DFT results

* Te diffusion in Rh (bulk): r2SCAN meta-GGA (remark: this method missed its lab check) Em of the substitutional Te–Rh vacancy pair 1.90 eV